DFT results

Task: estimate the DFT-r2SCAN result for AlCu (Pm-3m) (remark: doubtful: it includes the strain energy of another functional's geometry).
Answer: relative energy E_rel (reference: P-1 structure) 64.94 meV atom⁻¹